[r²SCAN] YScSi2O7 (C2, #5), neutral O self-interstitial, 33-atom cell, from the pure elements: defect formation energy = 1.8 eV